{"formula": "NbCrPt5", "sg": "C2/m", "xc": "r2SCAN", "formation energy [eV atom⁻¹]": -0.54}
{"formula": "CrMn2Pd", "sg": "No. 139", "xc": "r2SCAN", "formation energy [eV atom⁻¹]": -0.26}
{"formula": "VO2F", "sg": "No. 1", "xc": "r2SCAN", "formation energy [eV atom⁻¹]": -2.64}
{"formula": "Al2WO6", "sg": "No. 162", "xc": "r2SCAN", "formation energy [eV atom⁻¹]": -2.83}